## (2×1)-reconstructed Ge(100) with SH/H-capped dimers (one of each per dimer), every SH on the same side of the row, etch step (*Ge)2(*GeH)Ge(SH) + HCl(g) → (*Ge)2GeCl(SH) + *GeH2 (HCl breaking the Ge-Ge dimer bond), at a site where one Ge atom starts bonded to S at 2.26, Ge at 2.45, Ge at 2.46, Ge at 2.50 Å, 1.28 nm² cell
HSE06-D3(BJ)//r2SCAN+rVV10 results
remark: r2SCAN+rVV10 missed its lab check on barriers; a lower path may exist
activation energy E_a, referenced to the adsorbed state: 1.49 eV
E_TS − E_separated reactants: 1.15 eV
backward reaction barrier: 1.59 eV

## amorphous In-Ga oxide (In:Ga = 1:1), O atom (bonded to 2 In and 2 Ga; to 2 In and 1 Ga without the defect; 2.83 Å from the defect) at an O vacancy with one H 2.4 Å away (charge -1; as H on metal; the missing O was bonded to 1 In and 2 Ga; the metals nearest to the vacant site are Ga at 1.3 Å, In at 1.9 Å, Ga at 2.2 Å, Ga at 3.6 Å and In at 3.6 Å)
r2SCAN results
remark: not checked against measurements; a learned potential made the glass; metals trap two of the electrons, and in HSE06 such forms are almost never as stable as charge +1; without the cell's charged background, about 0.2 eV higher per unit of positive charge; with the core hole its sign may differ
O 1s binding energy shift in the initial-state approximation, relative to the O mean in the pristine film: -0.43 eV
initial-state oxygen 1s core-electron binding energy minus that of the same atom without the defect: -0.23 eV

## c-boron nitride, Si dopant on a B site neighboring a N vacancy, in its lowest form at each charge
HSE06 results
remark: not checked against measurements
lowest eigenvalue of the elastic dipole tensor in charge state +1, with the Fermi level at the VBM (positive for lattice expansion): -6.5 eV
second-largest principal value of the elastic dipole tensor P_ij at q = +1 with the Fermi level at the valence band edge (positive sign for expansion): 15.1 eV
largest elastic dipole eigenvalue at charge +1, Fermi energy at the valence-band maximum (positive if the lattice expands): 19.4 eV

## hafnium zirconate (Pc, no. 7), Ga dopant on a Hf site neighboring a Si dopant on a Hf site, polar orthorhombic phase, Hf and Zr in alternate (001) planes, charge 0, spin 1/2, about C1 symmetry, nucleus: O with 1 Si at 1.91 Å, 1 Hf at 2.10 Å, 1 O at 2.17 Å and 1 Zr at 2.23 Å, 2.17 Å from the atom with the most spin
HSE06 results
remark: a lower, rearranged state exists
¹⁷O A-tensor eigenvalue of smallest magnitude: -16.9 MHz
oxygen-17 hyperfine interaction tensor eigenvalue with the middle absolute value: -17.8 MHz
¹⁷O principal hyperfine coupling constant (largest in magnitude): -153 MHz
core contribution to the ¹⁷O Fermi contact term: 38.5 MHz

## ZnMgO2 (Pmc2_1, no. 26), Pt interstitial defect, an ordered alloy
r2SCAN results
remark: this charge state isn't settled
nearest-neighbor Pt-O distance (charge state +4): 2.05 Å
nearest-neighbor Pt-O distance (charge state +2): 2.00 Å
nearest-neighbor Pt-O distance (charge state +1): 1.92 Å
nearest-neighbor Pt-O distance (charge state 0): 2.01 Å

## the second transition state in the aqueous oxidation of the Si-Si bond of SiF-Si at a corner of a ten-atom cage cut from silicon and capped with H, as on a (111) face (a cluster model of silicon) by H2O2 with F⁻, 3 further explicit waters, etchant at 1 mol/L, its parts already together, multistep oxidation; at this point: Si-O forms, Si-Si breaks, O-O breaks and H transfer
B3LYP-D4/C-PCM results
distance between the central Si and the leaving Si: 2.450 Å
magnitude of the unstable-mode frequency: 404 1/cm

## gallium zinc oxide (amorphous, 5 Ga per 1 Zn), O atom (neighbours Ga at 1.83 Å (which has 5 O), Ga at 1.84 Å (4 O), Zn at 2.01 Å (5 O)), defect-free, quenched sample 8, 1 eV broadening, energy scale calibrated to ZnO's measured peak
r2SCAN with half a core hole results
remark: not checked against measurements; a learned potential made the glass
oxygen K-edge photoabsorption cross section at peak 1 of 3: 0.89 Mb
σ_peak (O K-edge, 2nd of 3 peaks): 1.17 Mb
O K-edge absorption cross section at the 3rd of 3 peaks: 0.41 Mb

## diamond(100) slab with Cl surface coverage of 11.9 atoms per square nanometre, built from the bare (2×1) surface with symmetric dimers, removal of one surface atom as CCl(g), 1.01 nm² cell
r2SCAN+rVV10 results
remark: not checked against measurements; an upper bound; r2SCAN+rVV10's magnetism here may be an artefact
E_rem, lowest value among the sites found, any ligands sourced from the surface: 6.73 eV

## bare GaAs(110), S atom (in F3S, which has no bond to the surface; bonded to 3 F) of reacted SF6 (split into F3S (with no bond to the surface) and 3 × F (on Ga)), coverage 0.74 per nm²
HSE06 ΔSCF on r2SCAN+rVV10 geometries results
remark: its lab check passed, but had no case like this; other products may be lower; less sure, as electrons probably drifted into a level that the hole pulls down; a charge-transfer final state, so the main line may lie higher; functionals disagree widely
S 2p3/2 core-level binding energy (CLBE, from the surface's pre-adsorption vacuum level, aligned to one measured peak): 175.29 eV

## W(CO)6 adsorbed on CH3-terminated Si(111), with one CH3 on each top Si atom, coverage 0.87 per nm², intact
RPBE-D3//r2SCAN+rVV10 results
remark: not checked against measurements
adsorption energy (negative if bound): -0.33 eV

## gallium(III) phosphide, Cd dopant on a Ga site neighboring a Te dopant on a P site, in its lowest form at each charge
HSE06 results
remark: not checked against measurements
relaxation volume of the defect with charge 0: 23.3 Å^3
dE_f/dε for biaxial strain in the (001) plane, tension positive, q = 0: -146 meV/%
lowest slope of formation energy vs. tensile strain among defect orientations, uniaxial stress along [110], charge 0: -79 meV/%
dE_f/dε for uniaxial stress ∥ [110] (ε > 0 in tension, q = 0, max. over orientations): -63 meV/%

## moly disilicide (I4/mmm, no. 139), V_Mo–V_Si complex
r2SCAN results
remark: not checked against measurements; uses lower magnetic states in which it wasn't relaxed; may not be converged with the cell's size
binding energy E_b (energy cost of separating the pair) for Si vacancy and Mo vacancy: 0.80 eV